Computed values

the aqueous cleavage of the Si-N bond of Si(NH$_{2}$)$_{2}$(OH)-N(SiH$_{3}$)$_{2}$ (a cluster model of silicon nitride) by the HO$_{2}$⁻ anion with its O-O bond intact (plus 3 explicit H2O, etchant conc. 1 M, proceeding associatively) was studied in ωB97M-V/C-PCM//B3LYP-D4 (remark: this method missed its lab check; the change with temperature is unreliable; ωB97M-V's Si-N barriers are far below those from measured etch rates), where its per-bond log10 TST rate (rate in s⁻¹) for 1 M etchant at T = 80 °C equals 1.6.
Within PBE0-D3(BJ)/SMD//B3LYP-D4, the aqueous-phase hydrolysis of the Sc-N linkage by water in the Sc(OH)F(H$_{2}$O)-NHSc(OH)$_{2}$(H$_{2}$O) cluster representing ScN (hydrolysis in pure water, 3 additional explicit water molecules) (remark: this method missed its lab check; the change with temperature is unreliable; the metal has fewer neighbors than in many solids, so may react far more easily than its film; the metal may hold too few waters; ωB97M-V's barriers on metals are below measured ones; forms with a further bridge, which can be much lower, were left out) is found to have a log10 of the per-bond transition state theory rate in s⁻¹ at 80 °C in pure H2O of 5.3 and a log10 of the per-bond transition state theory rate in s⁻¹ at 160 °C in pure H2O of 6.0.
Within LC-ωPBE-D3(BJ)/SMD//B3LYP-D4, the aqueous Si(GeH$_{3}$)(SiH$_{3}$)(OH)-GeH$_{3}$ + HF$_{2}$⁻ reaction (Si–Ge cleavage, SiGe cluster model) (plus 3 explicit H2O, etchant conc. 1 M, proceeding associatively) (remark: this method missed its lab check; the change with temperature is unreliable; ωB97M-V's barriers for Ge and SiGe are far above those from measured etch rates) is found to have a per-bond log10 TST rate (rate in s⁻¹) for 1 M etchant at T = 80 °C of -0.8.
the Si-N bond-breaking reaction in wet etching of silicon nitride by aqueous H3PO4 plus H3O⁺ (cluster model Si(OH)3-NHSi(OH)3) (3 extra explicit H2O, [preassociated etchant] = 1 M, associative mechanism) was studied in ωB97M-V/C-PCM//B3LYP-D4 (remark: this method missed its lab check; the change with temperature is unreliable; ωB97M-V's Si-N barriers are far below those from measured etch rates), where its log10 of the pseudo-first-order Eyring rate constant per bond in s⁻¹ at 80 °C and 1 mol/L preassociated etchant equals 2.8 and its log10 of the pseudo-first-order Eyring rate constant per bond in s⁻¹ at 160 °C and 1 mol/L preassociated etchant equals 2.3.